Calculated properties

compound; system; method; CQ(⁶⁹Ga) [MHz]; site spin magnetisation (Voronoi-cell integration) [electrons]
wurtzite gallium mononitride; cadmium–cadmium defect pair (CdGa–CdGa), charge -1, spin 1/2, about Cs symmetry, nucleus: Ga with 4 N at 1.89 to 1.95 Å, 1.89 Å from the atom with the most spin, mean of 2 alike; r2SCAN on HSE06 geometries; 8.04; -0.005